DFT results

PBEsol gives nitrogen-site germanium (Ge_N) (6-fold site) in wurtsalt ZnZrN2 (1 out of 18) a substitutional energy of 3.9 eV.

PBEsol gives hafnium-site vanadium in HfAg3S4 in P-43m (1 out of 4) a substitutional energy of 0.6 eV.

r2SCAN+SOC predicts that phosphorus-site arsenic (As_P) (next to 2 Hf and 4 Zr) in HfZr3P4 in Pm-3m (1 out of 16) has a substitutional energy of 0.5 eV.

MACE-MPA-0 (machine-learned potential) gives gallium-site germanium (Ge_Ga) (next to 3 N and 1 P) in Ga3Al5N4P4 in Pm (1 out of 6) a substitutional energy of 0.8 eV.

AM05 gives gallium-site cadmium (Cd_Ga) in Li8Rh4AlGa3 in P-43m (1 out of 6) (remark: doubtful: it includes the strain energy of another functional's geometry) a substitutional energy of 1.1 eV.

PBEsol predicts that zirconium-site molybdenum (Mo_Zr) in ZrCu5 in P6/mmm (1 out of 6) has a substitutional energy of 2.7 eV.

HSE06 predicts that tellurium-site selenium (Se_Te) in SrAg2Te2 in I4/mmm (1 out of 18) has a substitutional energy of -0.2 eV.

OFR2 predicts that selenium-site arsenic (As_Se) (site 3 of 3) in Cd4Se3Te in Pm (1 out of 12) (remark: doubtful: it includes the strain energy of another functional's geometry) has a substitutional energy of 2.0 eV.